DFT (r2SCAN) predicts that AlCo2Sn2 in P-3m1 has a formation energy per atom of -0.08 eV per atom.
optPBE-vdW gives FeNiAg2 in P4mm a formation energy per atom of 0.16 eV per atom.
TM gives CaNbB4 in P6/mmm a formation energy per atom of -0.59 eV per atom.
DFT-PBEsol gives BaLa5Te8 in I-4 a formation energy per atom of -1.65 eV per atom.
vdW-DF predicts that zinc hexafluorotitanate in Fm-3m has a formation energy per atom of -3.20 eV per atom.
TM predicts that Co5Ni7 in C2/m (remark: doubtful: it includes the strain energy of another functional's geometry) has a formation energy per atom of -0.01 eV per atom.
DFT (LDA) predicts that Ni4Au3 in I4/mmm (remark: doubtful: it includes the strain energy of another functional's geometry) has a formation energy per atom of 0.10 eV per atom.
PET-OMat-S (machine-learned potential) gives FeGd3In in Pm-3m a formation energy per atom of -0.07 eV per atom.
DFT (r2SCAN) gives CdGeLi2S4 in I-42m a formation energy per atom of -1.01 eV per atom.
WC predicts that HfPt2 in I4/mmm has a formation energy per atom of -1.05 eV per atom.
MACE-MPA-0 (machine-learned potential) gives IrMnPtTi in Pmmm a formation energy per atom of -0.69 eV per atom.
hybrid DFT (HSE06) gives MgS3Se2Zn4 in R3m a formation energy per atom of -1.04 eV per atom.
mBEEF gives Ga2Se5Sr2 in Ima2 (remark: doubtful: it includes the strain energy of another functional's geometry) a formation energy per atom of -1.23 eV per atom.
DFT (r2SCAN) gives In4Mg4Sn in Cm a formation energy per atom of -0.08 eV per atom.
DFT (r2SCAN) gives Co2In4Y3 in P-6 a formation energy per atom of -0.40 eV per atom.
DFT-PBEsol gives As2La2SSc4 in Cm a formation energy per atom of -1.06 eV per atom.